Al5N2PAs2 (space group R3m) / LDA (remark: doubtful: it includes the strain energy of another functional's geometry) / ΔE_f: -0.70 eV per atom
ZrNi2Cu (space group I-4m2) / r2SCAN / ΔE_f: -0.30 eV per atom
Sr2CdB2O6 (space group C2/m) / PBEsol / ΔE_f: -2.54 eV per atom
Zn3Pb2SiP6 (space group C2) / PBEsol / ΔE_f: -0.08 eV per atom
Na2SnGeTe4 (space group Fmm2) / PBEsol / ΔE_f: -0.33 eV per atom
Mo3Rh (space group Fm-3m) / HSE06 / ΔE_f: 0.28 eV per atom
LaAuSi (space group P63mc) / AM05 / ΔE_f: -0.88 eV per atom
Mg3Sc4Zr (space group P4/mmm) / PET-OMat-S (machine-learned potential) / ΔE_f: -0.03 eV per atom
Ba2CdB2O6 (space group C2/m) / BEEF-vdW / ΔE_f: -2.54 eV per atom
beta-MgAgSb (space group P4/nmm) / r2SCAN / ΔE_f: -0.24 eV per atom
ordered ZrTe0.75Se1.25 (space group Cm) / HSE06+D3(BJ) (remark: doubtful: it includes the strain energy of another functional's geometry) / ΔE_f: -1.33 eV per atom
Sc2N (space group I41/amd) / MACE-MPA-0 (machine-learned potential) / ΔE_f: -1.31 eV per atom
LaTiAs (space group P4/nmm) / PBEsol / ΔE_f: -0.98 eV per atom
Mo4GeC2Sb (space group P-6m2) / PET-OMAD-S (machine-learned potential) / ΔE_f: -0.08 eV per atom
KMgSb (space group P63/mmc) / PET-OMat-S (machine-learned potential) / ΔE_f: -0.46 eV per atom
RuNiCu2Al4 (space group Pmmm) / HSE06 (remark: doubtful: it includes the strain energy of another functional's geometry) / ΔE_f: -0.56 eV per atom
BaBeAsH (space group P3m1) / MACE-MPA-0 (machine-learned potential) / ΔE_f: -0.69 eV per atom
Ba3SrCa4Sn4 (space group Pm) / PBEsol / ΔE_f: -0.72 eV per atom
Mg2HgO3 (space group P4/nmm) / r2SCAN / ΔE_f: -1.98 eV per atom
Hf2MoPt (space group P4/mmm) / r2SCAN+SOC / ΔE_f: -0.67 eV per atom
CaLa3 (space group P-6m2) / HSE06 (remark: doubtful: it includes the strain energy of another functional's geometry) / ΔE_f: 0.04 eV per atom
BaCa2Mg (space group P4/mmm) / MACE-MPA-0 (machine-learned potential) / ΔE_f: -0.02 eV per atom
Zr3Mg (space group Pmmm) / optB86b-vdW / ΔE_f: 0.03 eV per atom
HgAs2 (space group Fmmm) / rev-vdW-DF2 / ΔE_f: 0.27 eV per atom